- 3C-silicon carbide in No. 216, Zn replacing Si, 3C polytype, charge +1, spin 3/2, about Td symmetry, nucleus: Si with 4 C at 1.88 to 1.89 Å, 3.59 Å from the atom with the most spin, mean of 6 alike: r²SCAN on HSE06 geometries (remark: the isotropic part lacks core polarization) isotropic ²⁹Si hyperfine coupling a 0.78 MHz, axial ²⁹Si hyperfine coupling b (A∥ = a + 2b) -0.10 MHz
- c-silicon, Te–Te complex (Te_Si–Te_Si), charge +1, spin 1/2, about C3v symmetry, nucleus: Si with 4 Si at 2.36 Å, 4.48 Å from the atom with the most spin, mean of 3 alike: DFT-HSE06 (remark: probably depends on the cell's size; the isotropic part lacks core polarization) isotropic ²⁹Si hyperfine coupling a -18.9 MHz, axial ²⁹Si hyperfine coupling b (A∥ = a + 2b) 0.11 MHz
- low quartz (silicon dioxide), Zr–Zr complex (Zr_Si–Zr_Si), charge +1, spin 1/2, about C1 symmetry, nucleus: Si with 4 O at 1.60 to 1.62 Å, 3.26 Å from the atom with the most spin: PBEsol on HSE06 geometries (remark: the isotropic part lacks core polarization) isotropic ²⁹Si hyperfine coupling a 1.87 MHz, axial ²⁹Si hyperfine coupling b (A∥ = a + 2b) -0.39 MHz